Calculated properties

## V2W6Al [C2/m]
r²SCAN results
N(E$_{F}$) with SOC: 0.56 per eV per atom
atomization energy per atom with SOC: 6.52 eV atom⁻¹

## BGa$_{2}$Pt$_{6}$ [Fm$\bar{3}$m]
r²SCAN results
N(E$_{F}$) with SOC: 0.37 per eV per atom

## GeMn$_{3}$Sn$_{2}$ [P6/mmm]
r²SCAN results
N(E$_{F}$) with SOC: 0.38 per eV per atom

## HfNbSb [I4/mmm]
r²SCAN results
N(E$_{F}$) with SOC: 0.51 per eV per atom

## Bi$_{2}$Te [I4$_{1}$/amd]
r²SCAN+rVV10 results
N(E$_{F}$) with SOC: 0.27 per eV per atom

## Cr$_{4}$CuHgS$_{8}$ [F$\bar{4}$3m]
r²SCAN results
N(E$_{F}$) with SOC: 0.38 per eV per atom

## β-AlB$_{4}$Yb
r²SCAN results
N(E$_{F}$) with SOC: 0.46 per eV per atom

## P$_{4}$TaV [Cm]
r²SCAN results
N(E$_{F}$) with SOC: 0.05 per eV per atom
atomization energy per atom with SOC: 4.96 eV atom⁻¹

## AuOSc$_{3}$ [P4/mbm]
r²SCAN results
N(E$_{F}$) with SOC: 0.46 per eV per atom

## Pt2TiSi [Cmcm]
r²SCAN results
N(E$_{F}$) with SOC: 0.50 per eV per atom
atomization energy per atom with SOC: 5.82 eV atom⁻¹

## AgBr$_{6}$CuI$_{2}$ [P$\bar{1}$]
r²SCAN+rVV10 results
N(E$_{F}$) with SOC: 0.32 per eV per atom

## PtSc$_{2}$Zn [Fm$\bar{3}$m]
r²SCAN results
N(E$_{F}$) with SOC: 0.47 per eV per atom
atomization energy per atom with SOC: 4.55 eV atom⁻¹

## CuNi$_{4}$Ta [F$\bar{4}$3m]
r²SCAN results
N(E$_{F}$) with SOC: 0.62 per eV per atom
atomization energy per atom with SOC: 5.13 eV atom⁻¹

## Ca$_{2}$CoPt$_{3}$Si$_{4}$ [P$\bar{4}$m2]
r²SCAN results
N(E$_{F}$) with SOC: 0.42 per eV per atom
atomization energy per atom with SOC: 5.18 eV atom⁻¹

## ScHfRuRh [P4mm]
r²SCAN results
N(E$_{F}$) with SOC: 0.28 per eV per atom
atomization energy per atom with SOC: 6.29 eV atom⁻¹

## HgMgTh [P$\bar{6}$2m]
r²SCAN results
N(E$_{F}$) with SOC: 0.20 per eV per atom

## Fe3Pt4Ga [Pmmm]
r²SCAN results
N(E$_{F}$) with SOC: 0.49 per eV per atom

## Ag$_{6}$Pt [R$\bar{3}$m]
r²SCAN results
N(E$_{F}$) with SOC: 0.26 per eV per atom

## Be$_{2}$Hf [P6/mmm]
r²SCAN results
N(E$_{F}$) with SOC: 0.50 per eV per atom
atomization energy per atom with SOC: 4.74 eV atom⁻¹

## Fe$_{5}$IrTi$_{6}$ [Immm]
r²SCAN results
N(E$_{F}$) with SOC: 0.47 per eV per atom
atomization energy per atom with SOC: 5.15 eV atom⁻¹

## Co$_{4}$Hf$_{5}$Pt [P4/mmm]
r²SCAN results
N(E$_{F}$) with SOC: 0.53 per eV per atom
atomization energy per atom with SOC: 5.91 eV atom⁻¹

## AlNi$_{12}$Sb$_{3}$ [P4/mmm]
r²SCAN results
N(E$_{F}$) with SOC: 0.54 per eV per atom

## Ge$_{2}$IrLaRh [P4/nmm]
r²SCAN results
N(E$_{F}$) with SOC: 0.55 per eV per atom

## OPuS$_{2}$Sb [P2$_{1}$/m]
r²SCAN+rVV10 results
N(E$_{F}$) with SOC: 0.65 per eV per atom

## C$_{3}$Nb$_{2}$Si$_{3}$Ta$_{4}$ [C2/c]
r²SCAN results
N(E$_{F}$) with SOC: 0.31 per eV per atom
atomization energy per atom with SOC: 7.21 eV atom⁻¹

## Br$_{7}$CrTl$_{4}$ [C2/m]
r²SCAN+U+rVV10 results
N(E$_{F}$) with SOC: 0.16 per eV per atom

## AgAl$_{2}$Au$_{2}$MgY$_{3}$ [Amm2]
r²SCAN results
N(E$_{F}$) with SOC: 0.55 per eV per atom

## Al$_{2}$Au$_{4}$Mg [P6$_{3}$/mmc]
r²SCAN results
N(E$_{F}$) with SOC: 0.20 per eV per atom

## AgKPuS$_{2}$Se [P2$_{1}$/m]
r²SCAN+rVV10 results
N(E$_{F}$) with SOC: 0.35 per eV per atom

## GePt$_{2}$SiY [P4/nmm]
r²SCAN results
N(E$_{F}$) with SOC: 0.49 per eV per atom

## La3CSb [Pm-3m]
r²SCAN+rVV10 results
N(E$_{F}$) with SOC: 0.71 per eV per atom

## MgBi2 [Cmcm]
r²SCAN+rVV10 results
N(E$_{F}$) with SOC: 0.44 per eV per atom